Computed values

1. H2PO4⁻-mediated Si–N bond breaking in the Si(NHSiH3)2(NH2)-NHSiH3 cluster model of silicon nitride in water, 3 further explicit waters, etchant at 1 mol/L, associative path: r²SCAN-D4/SMD//B3LYP-D4 (remark: this method missed its lab check; ωB97M-V's Si-N barriers are far below those from measured etch rates) activation free energy at 25 °C (largest rise from the reactants or any earlier minimum) 32.2 kJ/mol, log10 of the pseudo-first-order Eyring rate constant per bond in s⁻¹ at 25 °C and 1 mol/L etchant 7.2
2. Si-Br bond cleavage in Si(SiH3)3-Br (cluster model of halogen-etched Si) by aqueous HF2⁻, 3 further explicit waters, etchant at 1 mol/L, associative path: r²SCAN-D4/SMD//B3LYP-D4 (remark: this method missed its lab check; rough, as its top isn't a saddle) activation free energy at 25 °C (largest rise from the reactants or any earlier minimum) 21.7 kJ/mol, log10 of the pseudo-first-order Eyring rate constant per bond in s⁻¹ at 25 °C and 1 mol/L etchant 9.0
3. the aqueous cleavage of the Ge-O bond of GeF3-OSi(OH)3 (a cluster model of a silicate of Ge) by HCl, 3 further explicit waters, etchant at 1 mol/L, its parts already together, an alternative to the lowest path found, associative path: LC-ωPBE-D3(BJ)/SMD//B3LYP-D4 (remark: this method missed its lab check; rough, as a constrained structure stands in for a saddle) activation free energy at 25 °C (largest rise from the reactants or any earlier minimum) 28.3 kJ/mol
4. aqueous Zn-Se scission with OH⁻ as the etching species (Zn(OH)(H2O)2-SeH cluster for ZnSe), 3 further explicit waters, etchant at 1 mol/L, hydrolysis: ωB97M-V/SMD//B3LYP-D4 (remark: this method missed its lab check; the metal has fewer neighbors than in many solids, so may react far more easily than its film; the metal may hold too few waters; ωB97M-V's barriers on metals are below measured ones) activation free energy at 25 °C (largest rise from the reactants or any earlier minimum) 41.0 kJ/mol, log10 of the pseudo-first-order Eyring rate constant per bond in s⁻¹ at 25 °C and 1 mol/L etchant 5.6
5. the aqueous cleavage of the Al-O bond of AlF2(H2O)-OAl(OH)2(H2O) (a cluster model of Al2O3) by acid hydrolysis with H3O⁺, 3 further explicit waters, etchant at 1 mol/L, hydrolysis: PBE0-D3(BJ)/SMD//B3LYP-D4 (remark: this method missed its lab check; the metal has fewer neighbors than in many solids, so may react far more easily than its film; the metal may hold too few waters; ωB97M-V's barriers on metals are below measured ones; forms with a further bridge, which can be much lower, were left out) activation free energy at 25 °C (largest rise from the reactants or any earlier minimum) 34.7 kJ/mol, log10 of the pseudo-first-order Eyring rate constant per bond in s⁻¹ at 25 °C and 1 mol/L etchant 6.7
6. hafnium silicate model compound Si(OH)3-OHf(OH)3 undergoing Si–O cleavage by H3PO4 in aqueous medium, 3 further explicit waters, etchant at 1 mol/L, associative path: r²SCAN-D4/SMD//B3LYP-D4 (remark: this method missed its lab check; the metal has fewer neighbors than in many solids, so may react far more easily than its film; the metal may hold too few waters; forms with a further bridge, which can be much lower, were left out) activation free energy at 25 °C (largest rise from the reactants or any earlier minimum) 78.6 kJ/mol, log10 of the pseudo-first-order Eyring rate constant per bond in s⁻¹ at 25 °C and 1 mol/L etchant -1.0
7. cleavage of the In–O bond by HCl in water for the In(OH)F(H2O)-OIn(OH)2(H2O) cluster model of In2O3, 3 further explicit waters, etchant at 1 mol/L, its parts already together, a path on which the metal first binds the new group: LC-ωPBE-D3(BJ)/SMD//B3LYP-D4 (remark: this method missed its lab check; the metal has fewer neighbors than in many solids, so may react far more easily than its film; the metal may hold too few waters; ωB97M-V's barriers on metals are below measured ones; forms with a further bridge, which can be much lower, were left out) activation free energy at 25 °C (largest rise from the reactants or any earlier minimum) 36.6 kJ/mol, log10 of the per-bond transition state theory rate in s⁻¹ at 25 °C with 1 M preformed etchant complex 6.4
8. the aqueous cleavage of the In-N bond of InCl2(H2O)-NHIn(OH)2(H2O) (a cluster model of InN) by HF, 3 further explicit waters, etchant at 1 mol/L, a path on which the metal first binds the new group: ωB97M-V/C-PCM//B3LYP-D4 (remark: this method missed its lab check; the metal has fewer neighbors than in many solids, so may react far more easily than its film; the metal may hold too few waters; ωB97M-V's barriers on metals are below measured ones; forms with a further bridge, which can be much lower, were left out) activation free energy at 25 °C (largest rise from the reactants or any earlier minimum) 52.8 kJ/mol, log10 of the pseudo-first-order Eyring rate constant per bond in s⁻¹ at 25 °C and 1 mol/L etchant 3.5
9. HF2⁻-induced rupture of the Si–Si bond in the model SiGe cluster Si(OH)3-Si(SiH3)(GeH3)2 in water, 3 further explicit waters, etchant at 1 mol/L, associative path: LC-ωPBE-D3(BJ)/SMD//B3LYP-D4 (remark: this method missed its lab check) activation free energy at 25 °C (largest rise from the reactants or any earlier minimum) 59.3 kJ/mol, log10 of the pseudo-first-order Eyring rate constant per bond in s⁻¹ at 25 °C and 1 mol/L etchant 2.4
10. the aqueous cleavage of the Si-N bond of Si(NH2)(OH)2-NH2 (a cluster model of silicon nitride) by HO2⁻ (keeping its O-O bond), 3 further explicit waters, etchant at 1 mol/L, associative path: ωB97M-V/C-PCM//B3LYP-D4 (remark: this method missed its lab check; ωB97M-V's Si-N barriers are far below those from measured etch rates) activation free energy at 25 °C (largest rise from the reactants or any earlier minimum) 31.0 kJ/mol, log10 of the pseudo-first-order Eyring rate constant per bond in s⁻¹ at 25 °C and 1 mol/L etchant 7.4
11. cleavage of the Si–N bond of the silicon nitride cluster model SiF3-NHSiH3 by H3PO4 in aqueous solution, 1 further explicit water, etchant at 1 mol/L, an alternative to the lowest path found, associative path: LC-ωPBE-D3(BJ)/SMD//B3LYP-D4 (remark: this method missed its lab check; ωB97M-V's Si-N barriers are far below those from measured etch rates) activation free energy at 25 °C (largest rise from the reactants or any earlier minimum) 57.1 kJ/mol
12. HF2⁻ attack on Si(SiH3)3-H (a cluster representing silicon) with Si–H cleavage in water, no further explicit waters, etchant at 1 mol/L, associative path: PBE0-D3(BJ)/SMD//B3LYP-D4 (remark: this method missed its lab check; with so few waters the barrier may be far off) activation free energy at 25 °C (largest rise from the reactants or any earlier minimum) 80.6 kJ/mol, log10 of the pseudo-first-order Eyring rate constant per bond in s⁻¹ at 25 °C and 1 mol/L etchant -1.3